low-density amorphous InGaZnO4 (4.75 g/cm³), O atom (neighbours Ga at 1.80 Å (which has 4 O), Ga at 1.86 Å (4 O), Ga at 2.27 Å (4 O); 2.59 Å from the defect) at an O vacancy (charge 0; the missing O was bonded to 2 In and 1 Ga; nearest metals Ga at 1.4 Å, In at 2.0 Å, In at 2.0 Å, Ga at 3.1 Å and Zn at 3.1 Å), broadening width 1 eV, energies corrected to reproduce the experimental peak in ZnO by r2SCAN with half a core hole (remark: not checked against measurements; a learned potential made the glass) → O K-edge XANES peak height (absolute cross section, peak 1 of 2) 0.86 Mb, O K-edge absorption cross section at the 2nd of 2 peaks 1.13 Mb